{"compound": "MoTiS4", "space_group": "R3m", "system": "[1-100] axis strained uniaxially by -2.4%", "method": "rVV10", "electronic density of states near the Fermi level (within about 0.2 eV) [states/eV per atom]": 0.288, "E(ε) − E(0) [meV atom⁻¹]": 5.207, "longitudinal stress in uniaxial tension (+) or compression (−) [GPa]": -3.755}
{"compound": "KRbS", "space_group": "Pnma", "method": "PBEsol+D3(BJ)", "remark": "doubtful: it includes the strain energy of another functional's geometry", "ΔHf [eV atom⁻¹]": -1.20}
{"compound": "AlSiCN", "space_group": "P3m1", "system": "+2.4% biaxial strain in the (0001) plane", "method": "WC", "calculated smallest direct gap [eV]": 3.882}
{"compound": "PtK2Se2", "space_group": "Cmc21", "method": "SevenNet-0 (machine-learned potential)", "K0 [GPa]": 25}
{"compound": "Ga4N2PAs", "space_group": "R3m", "method": "HSE06 hybrid DFT", "calculated band gap [eV]": 0.00}
{"compound": "Pt3S2Se4", "space_group": "P3m1", "method": "rVV10", "lowest optical-branch frequency at the BZ center (negative for an imaginary mode) [cm-1]": 28.75}
{"compound": "Al3Rh", "space_group": "Pm-3n", "method": "TPSS", "electronic density of states near the Fermi level (within about 0.2 eV) [states/eV per atom]": 0.172, "E − E(P63/mmc) [meV atom⁻¹]": 18.63}
{"compound": "AgRh2Y3", "space_group": "P4/mmm", "method": "DFT (PBEsol)", "ΔHf [eV atom⁻¹]": -0.66}
{"compound": "Ag3PdSc4", "space_group": "P4/mmm", "method": "MACE-MPA-0 (machine-learned potential)", "remark": "without LO-TO splitting", "ω_max(Γ) [cm-1]": 183}
{"compound": "LiSr2AsO", "space_group": "P4/mmm", "method": "DFT-LDA", "ΔHf [eV atom⁻¹]": -1.82}
{"compound": "RhCoAl2", "space_group": "Fm-3m", "method": "PET-OMAD-S (machine-learned potential)", "Voigt–Reuss–Hill shear modulus [GPa]": 95.78, "E_VRH [GPa]": 245.3, "elastic stiffness coefficient c11 [GPa]": 275.8, "elastic stiffness coefficient c12 [GPa]": 141.9, "elastic stiffness coefficient c44 [GPa]": 121.7, "VRH Poisson's ratio": 0.281}
{"compound": "InGaY4P6", "space_group": "Cm", "method": "r2SCAN meta-GGA", "mean atomic volume [Å³ per atom]": 26.3}
{"compound": "TlRb2CsCl6", "space_group": "R3", "method": "r2SCAN+SOC", "electron effective mass m* [m₀]": 1.19}
{"compound": "ordered WSi0.75Ge1.25", "space_group": "Imm2", "system": "P = 10 GPa", "method": "PET-OMAD-S (machine-learned potential)", "lowest optical-branch frequency at the BZ center (negative for an imaginary mode) [cm-1]": 144.5}
{"compound": "TiTeSe2S2", "space_group": "P-1", "method": "rVV10", "remark": "without LO-TO splitting", "ω_max(Γ) [cm-1]": 292}
{"compound": "In4NP3", "space_group": "Amm2", "method": "r2SCAN meta-GGA", "remark": "without LO-TO splitting", "ω_max(Γ) [cm-1]": 450}